Simulation summary

formula, case, functional, remark, E_HOMO of the slab's top half (vs. vacuum level) [eV], conduction band minimum of the slab's upper half relative to vacuum [eV]
initially unpassivated AlN(10-10) with chlorine adsorbed to an areal density of 4.3 atoms/nm², cell area 0.93 nm², r2SCAN+rVV10, "a rebuilt layer, which a real surface needn't reach", -6.36, -4.24
restructured a-SiO2 with F after adsorption of 0.7 HF molecules per nm², cell area 1.45 nm², HSE06//r2SCAN+rVV10, "a rebuilt layer, which a real surface needn't reach; one patch of a glass that a learned potential made", -9.84, -2.05